formula & system & theory & remark & net magnetic moment of the defect with charge 0 [μ_B] \\
\hline
baddeleyite-type HfO2 & Sr substituting for Hf next to a F interstitial & HSE06 & Sr_Hf–F_i(0) can rearrange into a lower defect; the host may rearrange around Sr_Hf–F_i(0); Sr_Hf–F_i can rearrange into a lower defect & 1 \\